Calculated properties

Formula & Space group & System & Functional & Remark & Result \\
\hline
SrMg2Rh & #160 & (11-20) face, thickness t = 11.5 Å & DFT (LDA) & - & work function 3.32 eV \\
Hf5Fe4Zn & #123 & - & PET-OMat-S (machine-learned potential) & - & elastic constant C44 60.71 GPa; Poisson's ratio (Hill average) 0.294; longitudinal speed of sound in a polycrystal 4.373 km/s; transverse speed of sound in a polycrystal 2.362 km/s; elastic Debye temperature 311.9 K \\
Cu4Al4S4Te3Se & #6 & - & hybrid DFT (HSE06) & - & volume 22.3 Å³ per atom \\
Sc4AsTe4 & C2/m & (010) surface, 8.0 Å film & r2SCAN+SOC & doubtful: it includes the strain energy of another functional's geometry & surface energy 0.80 J/m² \\
TaRu2 & #141 & (001) face, thickness t = 12.0 Å & r2SCAN+SOC & doubtful: it includes the strain energy of another functional's geometry & surface energy 2.89 J/m² \\
BaInO3 & #221 & - & SG4 & - & density of states within about 0.4 eV of the Fermi level 0.903 states/eV per atom \\
SrAgO2 & #12 & - & DFT (r2SCAN) & - & lattice constant a 7.231 Å; lattice constant b 9.510 Å; lattice constant c 3.587 Å; density 6.127 g/cm³; mean distance to the nearest neighbour 2.172 Å; β of the conventional cell 90.76 ° \\
Cd2ZnSSe2 & P3m1 & (11-20) surface, 4.1 Å film & r2SCAN+D4 & - & ionization energy 6.09 eV \\